Calculated properties

PET-OMat, on slabs that it relaxed and DFT didn't predicts that BiPO4 in No. 11 has an area-weighted surface energy ⟨γ⟩ from the Wulff construction (MLIP-relaxed slabs, no DFT relaxation) of 0.38 J/m2, an area fraction of the dominant facet family in the Wulff shape (slabs relaxed by MLIP only) of 38 %, a flatness of the equilibrium crystal shape from slabs relaxed only with a machine-learned interatomic potential of 1.02, an equilibrium morphology elongation from slabs optimized solely with a machine-learned force field of 1.31 and a Wulff shape sphericity from slabs relaxed only with a machine-learned potential of 0.83.

PET-OMat, on slabs that it relaxed and DFT didn't gives CaLaS2F in P4/nmm an area-weighted surface energy ⟨γ⟩ from the Wulff construction (MLIP-relaxed slabs, no DFT relaxation) of 0.45 J/m2, an area fraction of the dominant facet family in the Wulff shape (slabs relaxed by MLIP only) of 62 %, a flatness of the equilibrium crystal shape from slabs relaxed only with a machine-learned interatomic potential of 1.43, an equilibrium morphology elongation from slabs optimized solely with a machine-learned force field of 1 and a Wulff shape sphericity from slabs relaxed only with a machine-learned potential of 0.84.

PET-OMat, on slabs that it relaxed and DFT didn't predicts that calcite-type AlBO3 in R-3c (face: (0 0 1)) has an area-weighted surface energy ⟨γ⟩ from the Wulff construction (MLIP-relaxed slabs, no DFT relaxation) of 0.88 J/m2, an area fraction of the dominant facet family in the Wulff shape (slabs relaxed by MLIP only) of 85 %, a flatness of the equilibrium crystal shape from slabs relaxed only with a machine-learned interatomic potential of 1.48, an equilibrium morphology elongation from slabs optimized solely with a machine-learned force field of 1, a Wulff shape sphericity from slabs relaxed only with a machine-learned potential of 0.84 and a {001} area fraction of the Wulff shape (slabs relaxed by MLIP only) of 0.0 %.

PET-OMat, on slabs that it relaxed and DFT didn't predicts that beta-Li3PO4 has an area-weighted surface energy ⟨γ⟩ from the Wulff construction (MLIP-relaxed slabs, no DFT relaxation) of 0.54 J/m2, an area fraction of the dominant facet family in the Wulff shape (slabs relaxed by MLIP only) of 56 %, a flatness of the equilibrium crystal shape from slabs relaxed only with a machine-learned interatomic potential of 1.14, an equilibrium morphology elongation from slabs optimized solely with a machine-learned force field of 1.64 and a Wulff shape sphericity from slabs relaxed only with a machine-learned potential of 0.84.

PET-OMat, on slabs that it relaxed and DFT didn't gives TlInF6 in No. 148 an area-weighted surface energy ⟨γ⟩ from the Wulff construction (MLIP-relaxed slabs, no DFT relaxation) of 0.50 J/m2, an area fraction of the dominant facet family in the Wulff shape (slabs relaxed by MLIP only) of 27 %, a flatness of the equilibrium crystal shape from slabs relaxed only with a machine-learned interatomic potential of 1.11, an equilibrium morphology elongation from slabs optimized solely with a machine-learned force field of 1 and a Wulff shape sphericity from slabs relaxed only with a machine-learned potential of 0.94.

PET-OMat, on slabs that it relaxed and DFT didn't predicts that KLaS2 in R-3m has an area-weighted surface energy ⟨γ⟩ from the Wulff construction (MLIP-relaxed slabs, no DFT relaxation) of 0.34 J/m2, an area fraction of the dominant facet family in the Wulff shape (slabs relaxed by MLIP only) of 90 %, a flatness of the equilibrium crystal shape from slabs relaxed only with a machine-learned interatomic potential of 1.04, an equilibrium morphology elongation from slabs optimized solely with a machine-learned force field of 1 and a Wulff shape sphericity from slabs relaxed only with a machine-learned potential of 0.83.

PET-OMat, on slabs that it relaxed and DFT didn't gives Ti2InB2 in No. 187 (face: (0 0 1)) an area-weighted surface energy ⟨γ⟩ from the Wulff construction (MLIP-relaxed slabs, no DFT relaxation) of 1.71 J/m2, an area fraction of the dominant facet family in the Wulff shape (slabs relaxed by MLIP only) of 32 %, a flatness of the equilibrium crystal shape from slabs relaxed only with a machine-learned interatomic potential of 1.5, an equilibrium morphology elongation from slabs optimized solely with a machine-learned force field of 1, a Wulff shape sphericity from slabs relaxed only with a machine-learned potential of 0.92 and a {001} area fraction of the Wulff shape (slabs relaxed by MLIP only) of 32 %.

PET-OMat, on slabs that it relaxed and DFT didn't predicts that KBa2AlTe4 in I-42m (face: (0 0 1)) has an area-weighted surface energy ⟨γ⟩ from the Wulff construction (MLIP-relaxed slabs, no DFT relaxation) of 0.25 J/m2, an area fraction of the dominant facet family in the Wulff shape (slabs relaxed by MLIP only) of 28 %, a flatness of the equilibrium crystal shape from slabs relaxed only with a machine-learned interatomic potential of 1.27, an equilibrium morphology elongation from slabs optimized solely with a machine-learned force field of 1, a Wulff shape sphericity from slabs relaxed only with a machine-learned potential of 0.96 and a {001} area fraction of the Wulff shape (slabs relaxed by MLIP only) of 12 %.

PET-OMat, on slabs that it relaxed and DFT didn't predicts that GdTaO4 in P2/c has an area-weighted surface energy ⟨γ⟩ from the Wulff construction (MLIP-relaxed slabs, no DFT relaxation) of 0.78 J/m2, an area fraction of the dominant facet family in the Wulff shape (slabs relaxed by MLIP only) of 41 %, a flatness of the equilibrium crystal shape from slabs relaxed only with a machine-learned interatomic potential of 1.25, an equilibrium morphology elongation from slabs optimized solely with a machine-learned force field of 1.51 and a Wulff shape sphericity from slabs relaxed only with a machine-learned potential of 0.87.

PET-OMat, on slabs that it relaxed and DFT didn't predicts that TiSiS in No. 129 has an area-weighted surface energy ⟨γ⟩ from the Wulff construction (MLIP-relaxed slabs, no DFT relaxation) of 0.54 J/m2, an area fraction of the dominant facet family in the Wulff shape (slabs relaxed by MLIP only) of 65 %, a flatness of the equilibrium crystal shape from slabs relaxed only with a machine-learned interatomic potential of 4.1, an equilibrium morphology elongation from slabs optimized solely with a machine-learned force field of 1 and a Wulff shape sphericity from slabs relaxed only with a machine-learned potential of 0.67.

PET-OMat, on slabs that it relaxed and DFT didn't predicts that GdOCl in No. 187 (face: (0 0 1)) has an area-weighted surface energy ⟨γ⟩ from the Wulff construction (MLIP-relaxed slabs, no DFT relaxation) of 0.27 J/m2, an area fraction of the dominant facet family in the Wulff shape (slabs relaxed by MLIP only) of 66 %, a flatness of the equilibrium crystal shape from slabs relaxed only with a machine-learned interatomic potential of 4.4, an equilibrium morphology elongation from slabs optimized solely with a machine-learned force field of 1, a Wulff shape sphericity from slabs relaxed only with a machine-learned potential of 0.66 and a {001} area fraction of the Wulff shape (slabs relaxed by MLIP only) of 66 %.

PET-OMat, on slabs that it relaxed and DFT didn't predicts that KBiCo2O6 in No. 149 has an area-weighted surface energy ⟨γ⟩ from the Wulff construction (MLIP-relaxed slabs, no DFT relaxation) of 0.52 J/m2, an area fraction of the dominant facet family in the Wulff shape (slabs relaxed by MLIP only) of 35 %, a flatness of the equilibrium crystal shape from slabs relaxed only with a machine-learned interatomic potential of 1.9, an equilibrium morphology elongation from slabs optimized solely with a machine-learned force field of 1 and a Wulff shape sphericity from slabs relaxed only with a machine-learned potential of 0.88.

PET-OMat, on slabs that it relaxed and DFT didn't gives BaGa2H2 in No. 164 an area-weighted surface energy ⟨γ⟩ from the Wulff construction (MLIP-relaxed slabs, no DFT relaxation) of 0.48 J/m2, an area fraction of the dominant facet family in the Wulff shape (slabs relaxed by MLIP only) of 68 %, a flatness of the equilibrium crystal shape from slabs relaxed only with a machine-learned interatomic potential of 1.15, an equilibrium morphology elongation from slabs optimized solely with a machine-learned force field of 1 and a Wulff shape sphericity from slabs relaxed only with a machine-learned potential of 0.89.

PET-OMat, on slabs that it relaxed and DFT didn't predicts that LaAsS in Pnma has an area-weighted surface energy ⟨γ⟩ from the Wulff construction (MLIP-relaxed slabs, no DFT relaxation) of 0.55 J/m2, an area fraction of the dominant facet family in the Wulff shape (slabs relaxed by MLIP only) of 51 %, a flatness of the equilibrium crystal shape from slabs relaxed only with a machine-learned interatomic potential of 1.39, an equilibrium morphology elongation from slabs optimized solely with a machine-learned force field of 1.09 and a Wulff shape sphericity from slabs relaxed only with a machine-learned potential of 0.88.

PET-OMat, on slabs that it relaxed and DFT didn't predicts that NpSbTe in No. 129 (face: (0 0 1)) has an area-weighted surface energy ⟨γ⟩ from the Wulff construction (MLIP-relaxed slabs, no DFT relaxation) of 0.45 J/m2, an area fraction of the dominant facet family in the Wulff shape (slabs relaxed by MLIP only) of 42 %, a flatness of the equilibrium crystal shape from slabs relaxed only with a machine-learned interatomic potential of 1.83, an equilibrium morphology elongation from slabs optimized solely with a machine-learned force field of 1, a Wulff shape sphericity from slabs relaxed only with a machine-learned potential of 0.86 and a {001} area fraction of the Wulff shape (slabs relaxed by MLIP only) of 42 %.

PET-OMat, on slabs that it relaxed and DFT didn't gives SrZnF4 in Cmc21 an area-weighted surface energy ⟨γ⟩ from the Wulff construction (MLIP-relaxed slabs, no DFT relaxation) of 0.44 J/m2, an area fraction of the dominant facet family in the Wulff shape (slabs relaxed by MLIP only) of 35 %, a flatness of the equilibrium crystal shape from slabs relaxed only with a machine-learned interatomic potential of 1.18, an equilibrium morphology elongation from slabs optimized solely with a machine-learned force field of 1.09 and a Wulff shape sphericity from slabs relaxed only with a machine-learned potential of 0.91.

PET-OMat, on slabs that it relaxed and DFT didn't gives kyawthuite (BiSbO4) in No. 15 an area-weighted surface energy ⟨γ⟩ from the Wulff construction (MLIP-relaxed slabs, no DFT relaxation) of 0.66 J/m2, an area fraction of the dominant facet family in the Wulff shape (slabs relaxed by MLIP only) of 48 %, a flatness of the equilibrium crystal shape from slabs relaxed only with a machine-learned interatomic potential of 1.01, an equilibrium morphology elongation from slabs optimized solely with a machine-learned force field of 1.12 and a Wulff shape sphericity from slabs relaxed only with a machine-learned potential of 0.86.

PET-OMat, on slabs that it relaxed and DFT didn't gives fergusonite LaNbO4 an area-weighted surface energy ⟨γ⟩ from the Wulff construction (MLIP-relaxed slabs, no DFT relaxation) of 0.73 J/m2, an area fraction of the dominant facet family in the Wulff shape (slabs relaxed by MLIP only) of 29 %, a flatness of the equilibrium crystal shape from slabs relaxed only with a machine-learned interatomic potential of 1.39, an equilibrium morphology elongation from slabs optimized solely with a machine-learned force field of 1.07 and a Wulff shape sphericity from slabs relaxed only with a machine-learned potential of 0.91.

PET-OMat, on slabs that it relaxed and DFT didn't gives scheelite CaWO4 an area-weighted surface energy ⟨γ⟩ from the Wulff construction (MLIP-relaxed slabs, no DFT relaxation) of 0.50 J/m2, an area fraction of the dominant facet family in the Wulff shape (slabs relaxed by MLIP only) of 31 %, a flatness of the equilibrium crystal shape from slabs relaxed only with a machine-learned interatomic potential of 1.29, an equilibrium morphology elongation from slabs optimized solely with a machine-learned force field of 1 and a Wulff shape sphericity from slabs relaxed only with a machine-learned potential of 0.94.

PET-OMat, on slabs that it relaxed and DFT didn't gives 2H-YCuO2 in P63/mmc an area-weighted surface energy ⟨γ⟩ from the Wulff construction (MLIP-relaxed slabs, no DFT relaxation) of 0.89 J/m2, an area fraction of the dominant facet family in the Wulff shape (slabs relaxed by MLIP only) of 53 %, a flatness of the equilibrium crystal shape from slabs relaxed only with a machine-learned interatomic potential of 1, an equilibrium morphology elongation from slabs optimized solely with a machine-learned force field of 1.85 and a Wulff shape sphericity from slabs relaxed only with a machine-learned potential of 0.89.

PET-OMat, on slabs that it relaxed and DFT didn't predicts that LiRhO2 in No. 164 (face: (0 0 1)) has an area-weighted surface energy ⟨γ⟩ from the Wulff construction (MLIP-relaxed slabs, no DFT relaxation) of 1.09 J/m2, an area fraction of the dominant facet family in the Wulff shape (slabs relaxed by MLIP only) of 51 %, a flatness of the equilibrium crystal shape from slabs relaxed only with a machine-learned interatomic potential of 1.15, an equilibrium morphology elongation from slabs optimized solely with a machine-learned force field of 1 and a Wulff shape sphericity from slabs relaxed only with a machine-learned potential of 0.91.